{"formula": "clean Si(100)-p(2×2) surface with asymmetric dimers", "case": "surface Si atom (bonded to 3 Si, and to I of the adsorbate; 0.4 Å below the adsorbate-free surface's top heavy atom; one of 3 alike) beside intact adsorbed TiI4, coverage = 0.85/nm2", "xc": "r²SCAN on r²SCAN+rVV10 geometries", "remark": "at best metastable, as a reacted form is lower", "initial-state Bader charge of Si (no core hole) [e]": 0.13, "initial-state ΔBE(Si 2p3/2) range across like atoms (max − min) [eV]": 0.32}
{"formula": "4H-SiC", "sg": "P63mc, No. 186", "case": "S_C–Ti_Si pair, 4H polytype, +2 charge state, at the C site with 4 Si neighbors at 1.89 Å and the Si site with 4 C neighbors at 1.88–1.89 Å", "xc": "r2SCAN", "Bader charge of one Si atom 5.5 Å from the defect center [e]": 2.70}
{"formula": "pristine CoSi2(111) terminated by a complete Si–Co–Si triple layer", "case": "surface Si atom (bonded to 3 Co and Si, and to O of the adsorbate; 0.6 Å above the adsorbate-free surface's top heavy atom) beside intact adsorbed RuO4, coverage = 0.91/nm2", "xc": "r²SCAN on r²SCAN+rVV10 geometries", "remark": "partly dissociated, with a bond stretched by over 18%; may be in another magnetic state; at best metastable, as a reacted form is lower; a bond of the surface opens", "initial-state Bader charge of Si (no core hole) [e]": 1.20, "Bader charge of Si with the core hole (hole charge included) [e]": 0.60}